First-principles data

orthorhombic HfAl [Cmcm, orthorhombic], Hf–Al vacancy pair by PBEsol + transition-state theory with r2SCAN vibrations (remark: the same calculation in r2SCAN missed its lab check on diffusion in compounds; a lower path may exist) => log10 of the defect's own diffusion coefficient in cm²/s at 300 °C (along a) -7.8
wurtzite AlN with substitutional Si (8.33% of cations) and substitutional C (8.33% of anions), stress-free, one quasi-random Al44Si4C4N44 cell by r2SCAN+rVV10 (remark: not checked against measurements) => lattice constant a 3.104 Å, lattice constant c 4.974 Å
reaction Ni(iPr-amd)* → Ni(CH3CH(CH3)NC(CH3)NC(CH3)CH3)* + H* on Ni-terminated δ-Ni2Si(100) (axes b < a < c), iPr-amd: N,N'-diisopropylacetamidinate by rev-vdW-DF2 (remark: this method puts whole depositions too far uphill) => reaction energy (each species adsorbed separately) 0.10 eV
211 MAX phase vanadium aluminium carbide by LAK (remark: not checked against measurements) => ballistic conductance per area (across the (0001) plane) 0.328 ×10¹⁵ S/m², ballistic conductance per area (across the (10-10) plane) 0.761 ×10¹⁵ S/m², ballistic conductance per area (across the (11-20) plane) 0.761 ×10¹⁵ S/m², ballistic conductance per area (across the (10-11) plane) 0.752 ×10¹⁵ S/m², ballistic conductance per area (mean over all planes) 0.649 ×10¹⁵ S/m²